Calculated properties

compound  symmetry  system  theory  remark  impurity–vacancy binding energy (positive if attractive) [eV]
Mo2C  Pbcn  Y diffusing by the vacancy mechanism, on the Mo site, paired with a V_Mo, axes a < c < b  optB86b-vdW on r²SCAN geometries  not checked against measurements  1.11